compound; space group; theory; G_Hill [GPa]; VRH Young's modulus [GPa]; Poisson's ratio from the Hill-averaged bulk and shear moduli; polycrystalline longitudinal elastic wave velocity vl [km s⁻¹]; transverse sound velocity vt of the polycrystalline aggregate [km s⁻¹]; elastic Debye temperature θD [K]
Ta5CrC3N3; #44; PET-OMat-S (machine-learned potential); 153.1; 390.5; 0.275; 6.292; 3.505; 515.0